According to optPBE-vdW, the point defect O_N (site 2 of 4) in CN4NbW4 [P3m1] (1 in 16) (remark: doubtful: it includes the strain energy of another functional's geometry) has a substitution energy E_sub of -0.68 eV.
According to BLYP, the point defect Sb_Sn in C2Ge3Si3Sn2 [C2] (1 in 6) (remark: doubtful: it includes the strain energy of another functional's geometry) has a substitution energy E_sub of 0.61 eV.
According to SOGGA11, Cd substituting for In in Cu5In [P-62m] (1 in 6) (remark: doubtful: it includes the strain energy of another functional's geometry) has a substitution energy E_sub of 0.18 eV.
At the r2SCAN+SOC level, the point defect Hf_Sn in SnTi3 [Pm-3m] (1 in 8) shows a substitution energy E_sub of 1.51 eV.
According to SevenNet-0 (machine-learned potential), the point defect Cl_O (next to 1 Nb) in FNbO4Zr [P2221] (1 in 16) has a substitution energy E_sub of 1.85 eV.
According to LDA, the point defect Ag_Pb (3-fold site) in minium (O4Pb3) (1 in 12) (remark: doubtful: it includes the strain energy of another functional's geometry) has a substitution energy E_sub of 3.19 eV.
At the PET-OMat-S (machine-learned potential) level, the point defect Al_Ga (site 2 of 6) in AsGa3P2 [P3m1] (1 in 24) shows a substitution energy E_sub of -0.39 eV.
According to r2SCAN, Sb substituting for Ge in Ca5GaGe2 [I4/mcm] (1 in 8) has a substitution energy E_sub of -0.75 eV.
At the r2SCAN+SOC level, the point defect Sn_As in AsIPb2 [R3m] (1 in 7) (remark: doubtful: it includes the strain energy of another functional's geometry) shows a substitution energy E_sub of 0.80 eV.
At the PBEsol level, Rh substituting for Fe in FeAl2 [Fddd] (1 in 16) shows a substitution energy E_sub of -1.11 eV.
According to SevenNet-0+D3(BJ) (machine-learned potential), the point defect Pb_Al (next to 1 In and 3 Se) in AlGa2InSe4 [P3m1] (1 in 6) has a substitution energy E_sub of 0.80 eV.
At the PET-OMAD-S (machine-learned potential) level, the point defect Pb_Nb (12-fold site) in Nb5Te4 [I4/m] (1 in 15) shows a substitution energy E_sub of 2.45 eV.
At the r2SCAN+D4+SOC level, the point defect S_Te (next to 4 Cd) in ordered Cd0.6Hg0.4Te [Cm] (1 in 15) (remark: doubtful: it includes the strain energy of another functional's geometry) shows a substitution energy E_sub of -0.45 eV.
According to PBEsol, the point defect Si_Cu (site 1 of 2) in enargite-type Cu3S4Sb (1 in 12) has a substitution energy E_sub of -0.45 eV.
According to PET-OMat-S (machine-learned potential), Ag substituting for Mn in SrCaMnSe3 [Cmcm] (1 in 6) (remark: not the ground state) has a substitution energy E_sub of 0.38 eV.
According to r2SCAN+rVV10, the point defect Pb_In (site 3 of 3) in ordered In0.75Ga0.25Se [Cm] (1 in 12) (remark: doubtful: it includes the strain energy of another functional's geometry) has a substitution energy E_sub of 1.44 eV.